Task: estimate the PET-OMAD-S (machine-learned potential) result for ZnPbSSe (space group R3m) (remark: doubtful: the cell is unstable against strain in DFT).
Answer: elastic stiffness coefficient c44 26.80 GPa, ν_VRH 0.365, longitudinal sound velocity vl (polycrystalline) 3.526 km s⁻¹, transverse sound velocity vt of the polycrystalline aggregate 1.624 km s⁻¹ and elastic-constant Debye temperature TD 195.7 K

Task: estimate the PET-MAD-S 1.6 (machine-learned potential) result for dicopper tin trisulfide (space group P-3m1) (cell parameters taken from Cd2SnS3).
Answer: elastic stiffness coefficient c44 4.06 GPa and ν_VRH 0.231

Q: What does PET-OMat-S (machine-learned potential) give for ScTiFe2C (space group P4/mmm)?
A: The elastic stiffness coefficient c44 is 20.91 GPa, the ν_VRH is 0.354, the longitudinal sound velocity vl (polycrystalline) is 5.950 km s⁻¹, the transverse sound velocity vt of the polycrystalline aggregate is 2.831 km s⁻¹ and the elastic-constant Debye temperature TD is 408.8 K.

Task: estimate the PET-OMAD-S+D3(BJ) (machine-learned potential) result for InSb5Te9 (space group P3m1).
Answer: elastic stiffness coefficient c44 30.59 GPa and ν_VRH 0.326

Q: What does BEEF-vdW give for Pd3Al (space group Pm-3m)?
A: The elastic stiffness coefficient c44 is 77.67 GPa, the ν_VRH is 0.352, the longitudinal sound velocity vl (polycrystalline) is 4.776 km s⁻¹, the transverse sound velocity vt of the polycrystalline aggregate is 2.281 km s⁻¹ and the elastic-constant Debye temperature TD is 308.4 K.

When HgS (cinnabar, P3121) is measured, the longitudinal speed of sound is 2.4 km/s and the transverse speed of sound is 1.27 km/s. When HgS (phase not stated) is measured, the Debye temperature is 152 K (calorimetric, extrapolated to 0 K).
Q: What does PET-OMat-S (machine-learned potential) give for wurtzite mercury(II) sulfide?
A: The elastic stiffness coefficient c44 is 14.01 GPa, the ν_VRH is 0.356, the longitudinal sound velocity vl (polycrystalline) is 3.163 km s⁻¹, the transverse sound velocity vt of the polycrystalline aggregate is 1.496 km s⁻¹ and the elastic-constant Debye temperature TD is 167.0 K.

Task: estimate the PET-OMat-S (machine-learned potential) result for Sc3Ti5C8 (space group R-3m).
Answer: elastic stiffness coefficient c44 130.0 GPa, ν_VRH 0.254, longitudinal sound velocity vl (polycrystalline) 9.032 km s⁻¹, transverse sound velocity vt of the polycrystalline aggregate 5.185 km s⁻¹ and elastic-constant Debye temperature TD 769.5 K

Task: estimate the PET-OMat-S (machine-learned potential) result for HgMg3S3Te (space group R3m) (cell parameters taken from HgCd3S3Te).
Answer: elastic stiffness coefficient c44 15.47 GPa, ν_VRH 0.271, longitudinal sound velocity vl (polycrystalline) 3.840 km s⁻¹, transverse sound velocity vt of the polycrystalline aggregate 2.151 km s⁻¹ and elastic-constant Debye temperature TD 233.0 K

Task: estimate the PET-MAD-S 1.6 (machine-learned potential) result for MgCdSTe (space group R3m).
Answer: elastic stiffness coefficient c44 15.00 GPa, ν_VRH 0.336, longitudinal sound velocity vl (polycrystalline) 3.988 km s⁻¹, transverse sound velocity vt of the polycrystalline aggregate 1.981 km s⁻¹ and elastic-constant Debye temperature TD 215.6 K

Task: estimate the SevenNet-0 (machine-learned potential) result for Sc4CGa2 (space group I4/mmm).
Answer: elastic stiffness coefficient c44 4.20 GPa and ν_VRH 0.381

Task: estimate the MACE-MPA-0 (machine-learned potential) result for Sc8ZrN6 (space group R-3).
Answer: elastic stiffness coefficient c44 47.72 GPa, ν_VRH 0.247, longitudinal sound velocity vl (polycrystalline) 7.352 km s⁻¹, transverse sound velocity vt of the polycrystalline aggregate 4.262 km s⁻¹ and elastic-constant Debye temperature TD 580.0 K

Q: What does PET-MAD-S 1.6 (machine-learned potential) give for CdHgTiSe4 (space group I-4)?
A: The elastic stiffness coefficient c44 is 16.29 GPa, the ν_VRH is 0.300, the longitudinal sound velocity vl (polycrystalline) is 2.816 km s⁻¹, the transverse sound velocity vt of the polycrystalline aggregate is 1.505 km s⁻¹ and the elastic-constant Debye temperature TD is 164.7 K.